Calculated properties

Calculations on a Cl-site vacancy in B1 ClNa with r2SCAN+rVV10, against HSE06's band edges yield a defect's donor level, below the conduction-band bottom of 1.75 eV, a defect's acceptor level, above the valence-band top of 6.25 eV and a defect's deepest level, from the nearer band edge of 1.75 eV.